Compound  Symmetry  Method  Net moment [μB/atom]
FeH2Br5  P21/m  r2SCAN+U+rVV10  0.00
Sc3Fe2B2N3  I4/mmm  r2SCAN  0.27
UO2Br  Cmcm  r2SCAN+rVV10  0.00
AlY4  I4/m  r2SCAN  0.00
Sn2NiCoLa6  I4/mmm  r2SCAN  0.00
CuTi5  P-62m  r2SCAN  0.21
PuAuBaTe3  Cmcm  r2SCAN+rVV10  0.83
Fe12Ti  I4/mmm  r2SCAN  2.31
AuPb5Cl12  C2/m  r2SCAN+rVV10  0.00
NiNaFr2F6  I4/mmm  r2SCAN+U  0.10
GaIrNi  P3m1  r2SCAN  0.16
In4Fe2Sc5  Pbam  r2SCAN  0.00
ZnCo2HfY  Imm2  r2SCAN  0.00
Co3TeO8  P1  r2SCAN+U  0.08
NpInPbCl6  P-31c  r2SCAN+rVV10  0.44
Pd2Br6Cl  C2/c  r2SCAN+rVV10  0.00